DFT results

| compound | symmetry | case | functional | remark | result | measured |
|---|---|---|---|---|---|---|
| AsBi<sub>3</sub>Ga<sub>4</sub> | #121 | - | HSE | - | density of states within about 0.2 eV of the Fermi level 0.013 states/eV per atom | - |
| SnO<sub>2</sub> (stannic oxide) | #14 | - | DD-r²SCANH | - | computed band gap 3.6 eV | SnO2 (phase not stated): band gap 3.5 eV (approximate value, undoped n-type) |
| MgS<sub>2</sub> | #205 | (001)-plane biaxial strain: +2% | GW (G0W0@r²SCAN) | - | computed band gap 4.3 eV | - |
| AuCd | #123 | - | HSE03+SOC | - | density of states within about 0.2 eV of the Fermi level 0.223 states/eV per atom; mean Fermi velocity 16.93 10⁵ m/s | - |
| La2Ag4ZnIn3 | Amm2 | +2.25% shear strain between [100] and [010] | r²SCAN | - | computed band gap 0.0 eV | - |
| Ba<sub>2</sub>LaNbO<sub>6</sub> | #12 | under uniaxial strain of +2% in the [100] direction | HSE | - | lattice constant a 10.71 Å; lattice constant b 6.059 Å; lattice constant c 6.170 Å; density 6.183 g/cm³; mean distance to the nearest neighbour 2.171 Å; shortest distance from La to its first shell of neighbours 2.376 Å | - |
| Hf<sub>2</sub>N<sub>6</sub>Ti<sub>3</sub>Zr | #12 | - | GGA-PBEsol | doubtful: it relaxed to a cell whose proportions differ from the given one's by over 8% | formation energy -1.9 eV/atom | - |
| Cd<sub>5</sub>HgS<sub>6</sub> | #157 | constrained to the Cd<sub>5</sub>HgSe<sub>6</sub> lattice | r²SCAN | - | mean distance to the nearest neighbour 2.654 Å; mean distance from the S site to its 4 nearest neighbours 2.660 Å | - |
| C<sub>3</sub>NbSi<sub>2</sub> | #186 | - | HSE | - | computed band gap 0.0 eV | - |
| CdPb<sub>3</sub>S<sub>2</sub>Se<sub>2</sub> | #160 | under uniaxial strain of -3% in the [11-20] direction | GGA-PBEsol | - | lowest optical phonon at the zone centre (negative if imaginary) 39.81 cm⁻¹ | - |
| Ag3BiS4 | I-42m | - | WC | - | density of states within about 0.2 eV of the Fermi level 0.494 states/eV per atom | - |
| Sr2CaSe3 | P-3m1 | - | PET-OMAD-S (machine-learned potential) | without LO-TO splitting | highest zone-center phonon 227 cm-1 | - |
| rock-salt SrO | Fm-3m | +0.75% uniaxial strain along [001] | r²SCAN | - | computed smallest direct gap 3.828 eV | unstrained SrO (NaCl structure, Fm-3m): smallest direct gap 5.79 eV (2 K, at X) |
| AuNi<sub>3</sub>Sn<sub>2</sub> | #191 | - | SevenNet-l3i5 (machine-learned potential) | - | formation energy -0.1 eV/atom | - |
| AgGa<sub>2</sub>LiS<sub>4</sub> | #121 | ε<sub>biax</sub> = +2.4% in the (001) plane, all other strains zero | r²SCAN | - | lowest optical phonon at the zone centre (negative if imaginary) 59.97 cm⁻¹ | - |
| MoP<sub>3</sub>SnTa<sub>3</sub> | #38 | - | GGA-PBEsol | - | density of states within about 0.2 eV of the Fermi level 0.418 states/eV per atom; shear modulus (Hill average) 86.06 GPa; Young's modulus (Hill average) 223.4 GPa; Poisson's ratio (Hill average) 0.298; longitudinal speed of sound in a polycrystal 5.279 km/s; transverse speed of sound in a polycrystal 2.830 km/s | - |